DFT results

crystal & system & method & remark & result \\
\hline
bare Ru(0001) slab & O atom (bonded to P, and to Ru of the surface) of intact adsorbed BuPO3H2, coverage 0.63 per nm² & RPBE ΔSCF on r2SCAN+rVV10 geometries & its lab check passed, but had no case like this & O 1s core-level binding energy (CLBE, Fermi-level reference, aligned to one measured peak) 531.35 eV \\
amorphous ternary oxide containing indium and zinc in a mole ratio of 1 to 1 & O atom (neighbours In at 2.14 Å (which has 5 O), In at 2.15 Å (4 O), In at 2.16 Å (4 O); 1.53 Å from the defect) at an O vacancy (charge +2; the missing O was bonded to 4 In; nearest metals In at 1.7 Å, In at 2.5 Å, In at 2.7 Å, In at 2.7 Å and Zn at 3.5 Å), 1 eV broadening, energy scale calibrated to ZnO's measured peak & LAK with a full core hole on r2SCAN geometries & not checked against measurements; a learned potential made the glass; the structure isn't a minimum in HSE06 & O K-edge absorption intensity at the top of peak 1 of 2 (as a cross section) 1.38 Mb; σ$_{peak}$ (O K-edge, 2nd of 2 peaks) 0.62 Mb \\